amorphous SiO_x (x = 1.75) in a supercell of composition Si40O70, reaction Si-O + HBr → Si-Br + H-O of one molecule with one Si-O bond, at one Si–O–Si linkage of 128°, 1.64 Å breaking bond selected for a low-energy final state, target Si bonded to 4 O, leaving O to 2 Si by r2SCAN on r2SCAN+rVV10 geometries (remark: not checked against measurements; the glass is a bond-switching model) => energy of the molecule beside the bond before it reacts (relative to the free gas and the empty glass) 0.19 eV
Si4O5N2 in the amorphous state, reaction Si-N + HBr → Si-Br + H-N of one molecule with one Si-N bond, one bond of length 1.75 Å, chosen for low product energy, between the attacked Si (bound to 2 O and 2 N) and the departing N (bound to 3 Si, at 88° and 137° to the bond) by r2SCAN on r2SCAN+rVV10 geometries (remark: not checked against measurements; a learned potential made the glass) => energy of the molecule beside the bond before it reacts (relative to the free gas and the empty glass) 0.07 eV
Ta2O5 in the amorphous state, reaction Ta-O + CH3OH → Ta-OCH3 + H-O of one molecule with one Ta-O bond, one bond chosen as representative, 1.84 Å long, coordination 6 O at the attacked Ta and 2 Ta at the leaving O, angle at that O 145° by rev-vdW-DF2 on r2SCAN+rVV10 geometries (remark: not checked against measurements; a learned potential made the glass; other bonds change too; the search is unsure in glasses with a metal; includes a lasting rearrangement of the glass) => energy of the molecule beside the bond before it reacts (relative to the free gas and the empty glass) 0.58 eV
Si28B6P4O75 model of BPSG with three B and two P for every 14 Si, reaction B-O + HBr → B-Br + H-O of one molecule with one B-O bond, for one 1.38 Å bond taken as typical, with O (linking 1 B and 1 P at 142°) displaced from the attacked B (3-fold coordinated by O) by rev-vdW-DF2 on r2SCAN+rVV10 geometries (remark: not checked against measurements; the glass is a bond-switching model) => energy of the molecule beside the bond before it reacts (relative to the free gas and the empty glass) 0.04 eV
GeSe in the amorphous state, reaction Ge-Se + NH3 → Ge-NH2 + H-Se of one molecule with one Ge-Se bond, one site chosen for a low-lying TS, d(Ge–Se) = 2.5 Å, ∠Ge–Se–Ge = 93°, 2 Se on the attacked Ge, 2 Ge on the leaving Se by r2SCAN on r2SCAN+rVV10 geometries (remark: not checked against measurements; a learned potential made the glass) => energy of the molecule beside the bond before it reacts (relative to the free gas and the empty glass) -0.30 eV
GeO2 in the amorphous state, reaction Ge-O + HBr → Ge-Br + H-O of one molecule with one Ge-O bond, at one Ge–O–Ge linkage of 136°, 1.74 Å breaking bond selected for a low-energy final state, target Ge bonded to 4 O, leaving O to 2 Ge by PBE0-D3(BJ) on r2SCAN+rVV10 geometries (remark: not checked against measurements; a learned potential made the glass) => energy of the molecule beside the bond before it reacts (relative to the free gas and the empty glass) -0.44 eV
amorphous SnO2, reaction Sn-O + H2O → Sn-OH + H-O of one molecule with one Sn-O bond, at one 2.22 Å bond picked as typical, with the attacked Sn bonded to 7 O, and the leaving O to 3 Sn at angles of 113° and 139° to the bond by rev-vdW-DF2 on r2SCAN+rVV10 geometries (remark: not checked against measurements; a learned potential made the glass; other bonds change too; the search is unsure in glasses with a metal) => energy of the molecule beside the bond before it reacts (relative to the free gas and the empty glass) 0.76 eV
MgSiO3 in the amorphous state, reaction Mg-O + H2 → Mg-H + H-O of one molecule with one Mg-O bond, one typical reaction site, bond length 2.21 Å, first shell of the attacked Mg: 5 O, of the leaving O: 2 Si and 1 Mg at 90° and 120° to the bond by rev-vdW-DF2 on r2SCAN+rVV10 geometries (remark: not checked against measurements; a learned potential made the glass; other bonds change too; the search is unsure in glasses with a metal) => energy of the molecule beside the bond before it reacts (relative to the free gas and the empty glass) -0.14 eV
phosphosilicate glass (PSG) with P:Si = 1:8 (Si32P4O74 model), reaction P=O + H2 → P(H)-OH of one molecule with one P=O bond, one reaction site chosen for a low transition state: 1.45 Å double bond, attacked P 4-fold coordinated by O, doubly bonded O coordinated to 1 P by rev-vdW-DF2 on r2SCAN+rVV10 geometries (remark: not checked against measurements; the glass is a bond-switching model) => energy of the molecule beside the bond before it reacts (relative to the free gas and the empty glass) 0.22 eV
La2Si2O7 in the amorphous state, reaction Si-O + H2 → Si-H + H-O of one molecule with one Si-O bond, for cleavage of one typical Si–O bond of length 1.63 Å, Si center bound to 4 O, departing O bound to 1 Si and 2 La, angles at O of 103° and 134° to the bond by PBE0-D3(BJ) on r2SCAN+rVV10 geometries (remark: not checked against measurements; a learned potential made the glass; other bonds change too; the search is unsure in glasses with a metal) => energy of the molecule beside the bond before it reacts (relative to the free gas and the empty glass) 0.46 eV
porous OSG low-k dielectric (SiCOH) with Si:CH3 = 3:2 (represented by Si27C18O45H54), reaction Si-CH3 + CH3OH → Si-OCH3 + CH4 of one molecule with one Si-CH3 bond, scission of a representative 1.84 Å bond, with 3 O and 1 C around the attacked silicon and 3 H and 1 Si around the leaving carbon, whose other bonds lie 109°, 111° and 112° from it by r2SCAN on r2SCAN+rVV10 geometries (remark: not checked against measurements; the glass is a bond-switching model) => energy of the molecule beside the bond before it reacts (relative to the free gas and the empty glass) -0.30 eV
amorphous H12Si108 (a-Si:H, 10 at.% H), reaction Si-H + NH3 → Si-NH2 + H2 of one molecule with one Si-H bond, at one representative 1.5 Å bond, attacked Si with bond lengths Si–H 1.50 Å and Si–Si 2.30, 2.32 and 2.32 Å, leaving H bonded to 1 Si by rev-vdW-DF2 on r2SCAN+rVV10 geometries (remark: not checked against measurements; a learned potential made the glass; other bonds change too; some cells of the glass have a lower form) => energy of the molecule beside the bond before it reacts (relative to the free gas and the empty glass) -0.44 eV
Ta3N5 in the amorphous state, reaction Ta-N + NH3 → Ta-NH2 + H-N of one molecule with one Ta-N bond, reaction at one typical 2.04 Å bond, where the attacked Ta has 6 N ligands and the departing N binds 4 Ta at 99°, 112° and 127° to that bond by PBE0-D3(BJ) on r2SCAN+rVV10 geometries (remark: not checked against measurements; a learned potential made the glass; other bonds change too; the search is unsure in glasses with a metal) => energy of the molecule beside the bond before it reacts (relative to the free gas and the empty glass) -0.72 eV
silicon-rich hydrogenated amorphous silicon nitride (SiN:H) with 13% H (modelled as Si52N56H16), reaction Si-H + NH3 → Si-NH2 + H2 of one molecule with one Si-H bond, at one 1.48 Å bond picked as typical, with the attacked Si bonded to H at 1.48, N at 1.75, N at 1.76 and Si at 2.25 Å, and the leaving H to 1 Si by r2SCAN+rVV10 (remark: not checked against measurements; the glass is a bond-switching model) => energy of the molecule beside the bond before it reacts (relative to the free gas and the empty glass) -0.41 eV
amorphous silicon oxyfluoride (SiOF) whose F atomic fraction is 7% (represented by Si36F8O68), reaction Si-O + HBr → Si-Br + H-O of one molecule with one Si-O bond, at one 1.59 Å bond picked as typical, with the attacked Si bonded to 1 F and 3 O, and the leaving O to 2 Si at an angle of 153° to the bond by PBE0-D3(BJ) on r2SCAN+rVV10 geometries (remark: not checked against measurements; the glass is a bond-switching model) => energy of the molecule beside the bond before it reacts (relative to the free gas and the empty glass) -0.20 eV
amorphous SiOCN with 11% H (modelled as Si40O40N18C10H14), reaction Si-O + HBr → Si-Br + H-O of one molecule with one Si-O bond, at one 1.64 Å bond picked as typical, with the attacked Si bonded to 2 O and 2 C, and the leaving O to 2 Si at an angle of 120° to the bond by r2SCAN+rVV10 (remark: not checked against measurements; the glass is a bond-switching model) => energy of the molecule beside the bond before it reacts (relative to the free gas and the empty glass) 0.89 eV